DFT results

- CLiNS [Pnma], (010) surface, thickness t = 9.1 Å: r2SCAN+D3(BJ)-ATM ionization energy 6.31 eV
- La₂SbSe [R-3m], (11-20) surface, thickness t = 8.9 Å: SevenNet-0 (machine-learned potential) surface energy 0.74 J/m2
- Al3NPAs [P1], Si substituting for P (site 2 of 2), 1 in 8: DFT-r2SCAN lattice constant a 3.642 Å, lattice constant b 6.038 Å, lattice constant c 9.649 Å, mean distance from the doped site to its 4 nearest neighbours 2.386 Å, change in volume per atom 0.227 %
- O₅TaV [P4/nmm], vanadium-site tin (Sn_V), on 1 of 4 sublattice sites: B3LYP theoretical widest gap near the Fermi level 2.970 eV, theoretical gap between filled and empty levels 0.000 eV, net spin moment of the cell 1 μB, largest spin moment on one atom 0.082 μB
- CaNiPN [P4/nmm], (100) surface, 5.4 Å film: DFT-PBEsol density of states within about 0.2 eV of the Fermi level 0.329 states/eV per atom
- AsAu₂Cs₄Sb [Amm2], neutral arsenic on the antimony site (As_Sb), 32 atoms per supercell, pure elements as reference: r2SCAN+SOC (remark: doubtful: it includes the strain energy of another functional's geometry) formation energy 0.13 eV
- AlAs₄GaIn₂ [R3m], aluminum-site germanium (Ge_Al), on 1 of 4 sublattice sites: DFT (LDA) theoretical gap between filled and empty levels 0.000 eV
- C₅Ti₃V₂ [C2/m], (010) surface, thickness t = 4.2 Å: v2-sregTM work function 3.77 eV